First-principles data

We ran r2SCAN+rVV10, calibrated on Br3 Sb1 [Pnma] and found that its δIS(¹²¹Sb) is -6.02 mm/s.